Within DFT-PBEsol, tetragonal As2O2Se [I4/mmm] is found to have an electronic density of states near the Fermi level (within about 0.2 eV) of 0.066 states/eV per atom. Within OFR2, GdTaO4 [P2/c] (+1.5% shear strain between [010] and [100]) is found to have a maximum site-projected spin moment of 6.649 μ_B.